{"formula": "PtTiSi", "sg": "Pnma, orthorhombic", "case": "(100) slab", "xc": "r2SCAN+rVV10", "electron work function [eV]": 3.20}
{"formula": "Sr3WO6 (tristrontium tungstate)", "sg": "Cc, monoclinic", "xc": "HSE06", "computed direct gap Eg^dir [eV]": 4.67, "density [g/cm^3]": 6.29, "decomposition energy (negative if stable) [meV per atom]": -34}
{"formula": "MgZn4O5", "sg": "P3m1", "case": "(10-11) surface", "xc": "r2SCAN+rVV10", "remark": "may be polar", "surface energy per unit area [J/m²]": 1.58}
{"formula": "PtTl", "sg": "P6/mmm", "xc": "r²SCAN", "magnetic moment [μB per atom]": 0.00}
{"formula": "RhAl15Ge16O48", "sg": "P312, trigonal", "xc": "r²SCAN", "G [GPa]": 75, "modulus of elasticity in tension [GPa]": 192}
{"formula": "Rh2NiTe2", "sg": "Ibam, orthorhombic", "case": "(010) slab, non-spin-polarized", "xc": "r²SCAN", "electron work function [eV]": 4.53}
{"formula": "AuGeTe", "sg": "Pbcn", "case": "(100) surface", "xc": "r2SCAN+D4", "surface energy per unit area [J/m²]": 0.18}
{"formula": "Ho2Te5", "sg": "Cmcm", "xc": "r2SCAN+D4", "elongation of the equilibrium crystal habit": 1.01, "flatness of the equilibrium crystal shape": 2.75, "surface area fraction of the dominant form on the equilibrium crystal shape [%]": 57, "weighted surface energy of the Wulff shape [J/m²]": 0.29, "formation energy E_f of 5 nm NPs [eV/atom]": -1.095, "sphericity of the equilibrium crystal shape": 0.77}
{"formula": "AuPd6Fe", "sg": "P4/mmm, tetragonal", "case": "(100) slab", "xc": "r²SCAN", "surface energy per unit area [J/m²]": 1.69}
{"formula": "Bi2Sr2S5", "sg": "Pnma, orthorhombic", "case": "(100) slab", "xc": "r²SCAN", "surface energy per unit area [J/m²]": 0.25}
{"formula": "Ga15MoGe4Sb8Te4", "sg": "P1, triclinic", "xc": "r2SCAN+rVV10", "density [g/cm^3]": 5.52, "decomposition energy (negative if stable) [meV per atom]": 109, "cohesive energy per atom [eV/atom]": 3.25}
{"formula": "W4Mo", "sg": "I4/m", "xc": "r²SCAN", "mean energy for a set of vacant lattice sites [eV]": 3.51}
{"formula": "tetragonal Heusler MnRh2Sb", "xc": "r²SCAN", "density [g/cm^3]": 10.38, "decomposition energy (negative if stable) [meV per atom]": 29, "cohesive energy per atom [eV/atom]": 4.66, "density of states at the Fermi level [per eV per atom]": 0.32}
{"formula": "thortveitite (scandium disilicate)", "xc": "DD-RSH-CAM", "computed excess of the smallest direct bandgap over the fundamental bandgap at the DD-RSH-CAM level [eV]": 0.11}
{"formula": "AlInSb2", "sg": "P-4m2, tetragonal", "case": "neutral missing In atom (v(In))", "xc": "r²SCAN", "change in total cell magnetization due to one vacancy [μB]": 1.85}
{"formula": "Ba3PdSb2", "sg": "Pnma", "xc": "r2SCAN+rVV10", "volume [Å³ per atom]": 35.8}